C impurity at the (11-24) symmetric tilt boundary with [1-100] tilt axis in hexagonal close-packed Ru, one impurity atom per 0.65 nm² by RPBE (remark: the same calculation in r2SCAN missed its lab check) -> lowest segregation energy, referenced to an interstitial site in bulk Ru (negative values favour segregation) -1.26 eV
N at the Ru(0001)/TiN(111) coincidence interface with Ti-terminated TiN, most stable interstitial site, one solute atom per 1.01 nm², matched at 16:13 surface cells, rotated by 13.9°, TiN strained by 0.3% and 0.3% by DFT-r2SCAN (remark: not checked against measurements; an idealized interface, with no sites tried inside the TiN) -> ΔE<sub>seg</sub> from a bulk Ru interstitial site (negative = attractive) -3.03 eV
O at the coincidence-site interface formed by Ru(0001) and WC-structure TaN(0001) with N termination, one solute atom per 1.01 nm², with TaN strained 2.2% and 2.2% to fit a 16:13 surface-cell match at 13.9° rotation by RPBE (remark: not checked against measurements; an idealized interface, with no sites tried inside the TaN) -> lowest segregation energy, referenced to an interstitial site in bulk Ru (negative values favour segregation) -2.14 eV